First-principles data

We ran DFT-r2SCAN on a neutral vacant Ga site in tetragonal MnRh$_{2}$Ga$_{4}$ [No. 123] (28-atom supercell, elemental reference states) and found that its E$_{form}$ is 1.57 eV.
We ran DFT-HSE06 on a neutral O interstitial in ceria (CeO2) [Fm-3m] (48-atom cell, O-rich) (remark: doubtful: it includes the strain energy of another functional's geometry) and found that its E$_{form}$ is 1.98 eV.